Calculated properties

crystal	case	method	remark	quadrupole coupling C_Q of ¹⁷O [MHz]
amorphous InGaZnO4 (cooled at 270 K/ps)	O atom (bonded to 1 In and 2 Ga; to 2 In and 1 Ga without the defect; 2.70 Å from the defect) at interstitial H (charge -1; as a hydroxyl; nearest metals Zn at 2.4 Å, Ga at 2.4 Å, Ga at 2.8 Å, Ga at 3.4 Å and Ga at 3.6 Å)	HSE06 on r2SCAN geometries	such values missed their lab check; a learned potential made the glass; metals trap two of the electrons, and in HSE06 such forms are almost never as stable as charge +1; includes a lasting rearrangement of the glass	5.52